hexagonal Sc$_{5}$Ge$_{3}$ (P6$_{3}$/mcm, hexagonal), Lu at the Sc position (Lu$_\text{Sc}$) (8-fold site), 1 in 20 / WC (remark: doubtful: it includes the strain energy of another functional's geometry) / substitution energy 0.33 eV
rhombohedral Sc$_{2}$BiSe (R$\bar{3}$m, rhombohedral), In at the Sc position (In$_\text{Sc}$), 1 in 14 / DFT-HSE06 / substitution energy 2.26 eV
SiO2 (I-42d), Pb substituting for Si, 1 in 16 / DFT-HSE06 (remark: doubtful: it includes the strain energy of another functional's geometry) / substitution energy 7.93 eV
elpasolite Cs$_{2}$NaLaCl$_{6}$ (Fm$\bar{3}$m, cubic), K at the Na position (K$_\text{Na}$), 1 in 4 / DFT (LDA) / substitution energy 0.27 eV
Y4Zr3O12 (P-1), H substituting for O (site 1 of 6), 1 in 24 / MACE-MPA-0 (machine-learned potential) / substitution energy 4.48 eV
cubic Ca$_{2}$Ta$_{2}$O$_{7}$ (Fd$\bar{3}$m, cubic), Ge at the O position (Ge$_\text{O}$) (next to 4 Ca), 1 in 28 / DFT-HSE06 / substitution energy 9.95 eV
chalcopyrite CdSnAs2 (I-42d), Te substituting for As, 1 in 20 / SevenNet-0 (machine-learned potential) / substitution energy -0.28 eV
tetragonal NiTa$_{2}$O$_{6}$ (P4$_{2}$/mnm, tetragonal), Mn at the Ta position (Mn$_\text{Ta}$), 1 in 8 / DFT-HSE06 (remark: doubtful: it includes the strain energy of another functional's geometry) / substitution energy 7.38 eV
NbS (P-3m1), Na substituting for Nb, 1 in 18 / DFT-r2SCAN / substitution energy -0.60 eV
211 MAX phase Nb$_{2}$AlC, Au at the Al position (Au$_\text{Al}$), 1 in 8 / DFT-PBEsol (remark: doubtful) / substitution energy 0.62 eV
CrB-type NbB (Cmcm), Ir substituting for Nb, 1 in 14 / DFT-HSE06 (remark: doubtful: it includes the strain energy of another functional's geometry) / substitution energy 2.13 eV
tetragonal CaZrCu$_{2}$ (P4/mmm, tetragonal), Ti at the Zr position (Ti$_\text{Zr}$), 1 in 8 / DFT-PBEsol / substitution energy 0.26 eV